Computed values

Crystal	Space group	Theory	Net magnetic moment [μB per atom]
K$_2$ZnSbCl	P6$_3$/mmc, no. 194	hybrid DFT (HSE06)	0.00
ReTc$_3$	Pm-3m, no. 221	DFT (r2SCAN)	0.00
tellurium tetrachloride	Pna2$_1$, no. 33	r2SCAN+rVV10	0.00
6R-lead iodide	-	vdW-DF3-opt2	0.00